Q: What does GGA-PBEsol give for F6LiMg2Na (space group Amm2, no. 38)?
A: The average distance from Li to its 8 nearest neighbors is 2.313 Å.